First-principles data

Calculations on Ru5Si2VY2 (P4/mbm, no. 127) with r2SCAN yield an abs. cross section per particle volume (small sphere in water, 400–700 nm) of 9.6 μm²/μm³ and an abs. cross section per particle volume (small sphere in water, 700–1350 nm) of 2.8 μm²/μm³.